monoclinic K₂Sn₂Se₅ [C2/c] | hybrid DFT (HSE06) | computed band gap: 1.7 eV
trigonal YSc₃Al₈ [P3m1] | DFT (r2SCAN) | computed band gap: 0.0 eV
cubic Y₁₂Ru₆In [Im-3] | DFT (r2SCAN) | computed band gap: 0.0 eV
perovskite DyNiO₃ [Pnma] | hybrid DFT (HSE06) (remark: 4f levels left out) | computed band gap: 0.0 eV